Simulation summary

PBEsol+U run on AmOCl (space group No. 129), (100) slab, 3.9 Å thin film (remark: doubtful: it includes the strain energy of another functional's geometry) finished: surface energy = 0.44 J/m2
r2SCAN run on YPdGa (space group No. 62), (001) slab, 11.3 Å thin film finished: surface energy = 1.58 J/m2
r2SCAN run on La4AsTe3 (space group R-3m), (10-10) surface, 5.1 Å film finished: surface energy = 0.75 J/m2
HISS run on Ba2Ag3In6 (space group P-62m), (10-10) surface, 14.9 Å film (remark: doubtful: it includes the strain energy of another functional's geometry) finished: surface energy = 0.61 J/m2
r2SCAN run on Sc₃NiZn₂ (space group No. 123), (101) slab, 12.3 Å thin film finished: surface energy = 1.57 J/m2
TM run on CaIn₂Ge₂ (space group No. 164), (11-20) slab, 8.9 Å thin film (remark: doubtful: it includes the strain energy of another functional's geometry) finished: surface energy = 0.79 J/m2
r2SCAN run on NbWMo₄ (space group No. 35), (100) slab, 9.5 Å thin film finished: surface energy = 3.50 J/m2
HSEsol run on GaGe2Bi (space group I-42d), (110) surface, 4.2 Å film (remark: doubtful: it includes the strain energy of another functional's geometry) finished: surface energy = 0.72 J/m2
r²SCAN+rVV10 run on Zr2CoGe2 (space group C2/m), (010) surface, 7.9 Å film finished: surface energy = 2.44 J/m2
EAM (force field) run on ZrTa₂Al₄ (space group No. 139), (101) slab, 12.6 Å thin film finished: surface energy = 1.16 J/m2
PBEsol run on ScHf₂Zr₄ (space group No. 166), (0001) slab, 17.9 Å thin film finished: surface energy = 1.70 J/m2
r2SCAN run on SrAg₂GaS₄ (space group No. 121), (100) slab, 6.7 Å thin film finished: surface energy = 0.46 J/m2
PET-OMat-S (machine-learned potential) run on Cu₈Al (space group No. 139), (110) slab, 10.8 Å thin film finished: surface energy = 1.58 J/m2
PBEsol run on CsHgBrI₂ (space group No. 11), (010) slab, 10.1 Å thin film finished: surface energy = 0.07 J/m2
r2SCAN run on Zr₅NiZn₄ (space group No. 123), (110) slab, 9.2 Å thin film finished: surface energy = 1.75 J/m2
PET-OMAD-S (machine-learned potential) run on SrAl₂Te₄ (space group No. 97), (100) slab, 16.4 Å thin film finished: surface energy = 0.18 J/m2